DFT results

monoclinic NaNp$_2$F$_8$ [C2/m] by r²SCAN+U → ⟨V$_{Bader}$⟩(Na) 8.4 Å3, ⟨V$_{Bader}$⟩(Np) 15.9 Å3, ⟨V$_{Bader}$⟩(F) 12.4 Å3
tetragonal K$_3$(SeO$_4$)F [I4/mcm] by DFT (r2SCAN) → ⟨V$_{Bader}$⟩(K) 19.0 Å3, ⟨V$_{Bader}$⟩(Se) 8.2 Å3, ⟨V$_{Bader}$⟩(O) 17.1 Å3, ⟨V$_{Bader}$⟩(F) 17.6 Å3
monoclinic Mg$_2$ZnNiO$_4$ [P2/m] by r²SCAN+U → total magnetic moment per atom 0.0 μB per atom
rhombohedral Ta$_2$CSe$_2$ [R-3m] by r²SCAN+rVV10 → real part ε$_1$ of the complex permittivity for 633 nm light 6.6, imaginary permittivity ε″ at 633 nm 7.3